In$_{2}$GaP$_{3}$ (space group Pmm2, No. 25), neutral In vacancy (site 1 of 3), 24-atom cell, from the pure elements by SCAN+rVV10 (remark: doubtful: it includes the strain energy of another functional's geometry) → defect formation energy 4.46 eV
V3Mo2Rh (space group P4/mmm), neutral Mo vacancy, 24-atom cell, from the pure elements by DFT (PBEsol) → defect formation energy 3.18 eV